Computed values

PtMn3N (No. 115) by MACE-MPA-0 (machine-learned potential) (remark: doubtful) → K0 152 GPa
PdRu3Zr8 (No. 123) by PBEsol → K0 146 GPa
Bi2Zr3LuLa4Sb2 (No. 5) by PET-OMat-S (machine-learned potential) → K0 64 GPa
Li5PTe (No. 123), fixed Li5PSe cell by PBEsol → K0 55 GPa
Pd2AuIn (P4/mmm) by r2SCAN → K0 154 GPa
RhNiF6 (No. 149) by PET-OMat-S (machine-learned potential) → K0 66 GPa
ZnZrMg (No. 129), fixed MgZrAg cell by PBEsol → K0 52 GPa
MnFeNi4Ga2 (P4/mmm) by PBEsol → K0 189 GPa
BeCaNH (No. 156) by SevenNet-0 (machine-learned potential) → K0 79 GPa
Ca4S3 (No. 166) by PET-OMat-S (machine-learned potential) → K0 41 GPa
HgCd3S4 (R3m) by PET-OMat-S (machine-learned potential) → K0 52 GPa
Sr2TeI2 (R-3m) by HSE06+D3 → K0 13 GPa